| crystal | symmetry | functional | mean bond length between the La site and its 9 nearest neighbours [Å] |
|---|---|---|---|
| LaY3Si6N8O6 | Cm | PBEsol | 2.643 |